DFT results

Crystal	Symmetry	Case	Theory	Remark	Result
BaRuO4	I41/a	-	HSE06	-	theoretical bandgap energy 2.29 eV
(1 1 1) Ta₃Zn₃N surface	Fd-3m	-	r²SCAN	-	surface formation energy 2.20 J m⁻²
Pr₂(CN₂)₃	C2/m	-	r²SCAN	-	λ (r2SCAN, electron doping of 0.1 e/atom) 0.81; logarithmic average phonon frequency ω_log at a doping of 0.1 electrons per atom in r2SCAN 13.1 meV; anisotropic Tc at a doping of 0.1 electrons per atom (r2SCAN) 7.1 K; r2SCAN superconducting transition temperature at a doping of 0.1 electrons per atom 6.6 K
Sr₁₄Sn₃As₁₂	R3	-	r²SCAN	-	modulus of rigidity 25 GPa; Young's modulus 62 GPa
Cr2AlB2	Cmmm	-	r²SCAN	-	highest magnetic moment on any atom 0.75 Bohr magnetons; magnetization 0.00 T; Fermi-level spin polarization magnitude 0.00 %; energy of the lowest non-ferromagnetic order relative to the ferromagnetic state -5 meV per magnetic atom
(1 2 3) Ta₆Mo₅Ir surface	Immm	-	r²SCAN	-	surface formation energy 2.99 J m⁻²
Fe2Mo3O12	Pbcn	-	r2SCAN+U, with HSE06's ε∞	-	static k value 10.3
SrZrP2	R-3m	-	Boltzmann equation in r2SCAN	without scattering by electrons; metallic, and in good metals electrons carry most of the heat; the lattice part leaves out scattering by electrons, so may be too high	anisotropy factor κ_lat(max)/κ_lat(min) at T = 300 K from the BTE with the r2SCAN meta-GGA 1.02; lowest directional κL at 300 K (r2SCAN, phonon BTE) 9.08 W/mK; r2SCAN BTE lattice thermal conductivity at 300 K, averaged over x, y and z 9.21 W/mK; average lattice thermal conductivity at 300 K for a grain size of 20 nm (r2SCAN) 3.79 W/mK
CaGa	Cmcm	-	linear response in r2SCAN	-	λ 0.60
V5GaC2	Immm	(001) surface	r²SCAN	-	surface formation energy 2.43 J m⁻²
SrRh₃As₂	C2/m	-	r2SCAN, from the Fermi surface	-	mean plasma frequency 2.32 eV
Ca3AlN3	P21/c	-	r²SCAN	-	formation enthalpy -1.21 eV/atom
Cs₂LiNbTe₄	Fddd	-	r2SCAN+rVV10	-	theoretical bandgap energy 1.27 eV
PbSeO₄	P2₁/c	-	AMSET (on r2SCAN's bands)	-	electron drift mobility in the photodiode 7.4 cm²/(V s); mobility μp of holes in the photodiode material 1.0 cm²/(V s)
Cu₃TiTe₄	P-43m	-	PBEsol	-	V/N 24.4 Å^3/atom
Cs₂SnGe₃O₉	P6₃/m	-	HSE06	-	theoretical bandgap energy 4.70 eV
TiV2C3	P-3m1	-	phonons alone in PBEsol, at 300 K	-	300 K mean free path of conduction electrons 3.3 nm
(2 1 1) La₃YO surface	Pm-3m	-	r2SCAN+rVV10	-	surface formation energy 1.13 J m⁻²
LiY₄Al₃	Im-3m	-	r²SCAN	-	modulus of rigidity 42 GPa; Young's modulus 103 GPa
Cu2ZnSi	Fm-3m	-	r²SCAN	-	V/N 12.5 Å^3/atom
spinel Sn₃N₄	-	-	r²SCAN	-	net spin moment 0.00 Bohr magnetons per atom
CuCrTe₂	R3m	-	HSE06	-	phonon mean free path at which the normalized cumulative κL reaches 0.5 (BTE with HSE06, T = 300 K) 51.1 nm; fraction of the scattering of heat-carrying phonons arising from four-phonon (4ph) processes in an HSE06 Boltzmann transport calculation at 300 K 9.1 %
D03 Fe3Ga	Fm-3m	(100) surface	r²SCAN	-	electron work function 4.19 eV
trirutile Ta₂VO₆	-	-	r²SCAN	-	net spin moment 0.00 Bohr magnetons per atom